According to r2SCAN on r2SCAN+rVV10 geometries, a surface Ir atom (bonded to H and 9 Ir, and to B of the adsorbate; 0.1 Å above the adsorbate-free surface's top heavy atom; one of 2 alike) beside reacted B2H6 (split into B2H3 (on Ir) and 3 × H (on Ir)) on Ir(111) (clean surface) (areal coverage of 0.98 per square nanometer) (remark: other products may be lower) has a Bader atomic charge q(Ir) in the electronic ground state of -0.17 e, a Q_Bader of Ir (final state, incl. core-hole charge) of -0.33 e and a spread of the Ir 4f7/2 initial-state shifts across like atoms (highest minus lowest) of 0.22 eV.